r2SCAN+rVV10 predicts that the band of the C-H stretch of CH2 bonded to C and N (the 3rd highest in wavenumber of 3 such; one mode per cell) at the reacting site after the step Hf(NEtMe)4 → Hf(NEtMe)3* + NEtMe* on pristine β-Si3N4(0001) (computational cell 1.5 nm² in area) (remark: not checked against measurements; the product may have lower forms) has an I_IR per cell (E ⊥ surface) of 3.7 km/mol. r2SCAN+rVV10 predicts that the band of the bend of OH bonded to two Hf (mixed with the Hf-O stretch of OH bonded to two Hf; the 4th highest in wavenumber of 5 such; one mode per cell) at the reacting site after the step (O)2HfCl2* + H2O → (O)2HfCl(OH)* + HCl (earlier: HfCl4 binds at O-H and loses Cl as HCl, then the grafted group loses Cl as HCl to another O-H) on hydroxylated m-HfO2(-111) with 2.3 terminal and 2.3 bridging OH groups per nm² (computational cell 1.3 nm² in area) (remark: not checked against measurements; the product may have lower forms; less sure, as it couples to atoms that were held) has an I_IR per cell (E ⊥ surface) of 19 km/mol. rev-vdW-DF2 gives the band of the scissor of BH2 bonded to Ge and Si (one mode per cell) at the reacting site after the step BH3(g) + H* → BH2* + H2(g) (at a surface Ge atom next to Si) on Si(001)-2x1 with a chemisorbed H layer (computational cell 2.4 nm² in area) (remark: not checked against measurements; the product may have lower forms) an I_IR per cell (E ⊥ surface) of 7.9 km/mol. r2SCAN+rVV10 predicts that the band of the O-H stretch of hydrogen-bonded OH bonded to two Al (the 2nd highest in wavenumber of 4 such; 3 modes per cell) at the reacting site before the step O-H* + O-MoF5* → (O)2MoF4* + HF (earlier: MoF6 binds at O-H and loses F as HF) on hydroxylated α-Al2O3(0001) (15.3 bridging OH/nm²) (computational cell 1.4 nm² in area) (remark: not checked against measurements) has an I_IR per cell (E ⊥ surface) of 81 km/mol. DFT (PBEsol) predicts that the band of the antisymmetric Si-O stretch of O bonded to two Si (one mode per cell) at the reacting site after the step O-SiH2I* + H2O → O-SiH2(OH)* + HI (earlier: SiH2I2 binds at O-H and loses I as HI) on alpha-cristobalite SiO2 (101) surface carrying 4.9 × 10¹⁴ single silanols/cm² (computational cell 1.6 nm² in area) (remark: not checked against measurements; the product may have lower forms) has an I_IR per cell (E ⊥ surface) of 270 km/mol. r2SCAN+rVV10 predicts that the band of the antisymmetric deformation of CH3 bonded to Si (6 modes per cell) at the reacting site after the step O-H* + SiMe3(NMe2) → O-SiMe3* + HNMe2 on hydroxylated m-ZrO2(-111) with 4.5 bridging OH/nm² (computational cell 1.3 nm² in area) (remark: not checked against measurements; the product may have lower forms) has an I_IR per cell (E ⊥ surface) of 6.2 km/mol. DFT (PBEsol) gives the band of the rock of CH3 bonded to N (the 3rd highest in wavenumber of 3 such; 6 modes per cell) at the reacting site after the step Ge-H* + Hf(NMe2)4 → Ge-Hf(NMe2)3* + HNMe2 on dimerized Ge(100) slab (2×1 reconstruction, one terminal H per dimer atom) (computational cell 1.3 nm² in area) (remark: not checked against measurements; the product may have lower forms; rough, from few k-points) an integrated IR absorption intensity per cell, summed over both in-plane polarisations of 12 km/mol.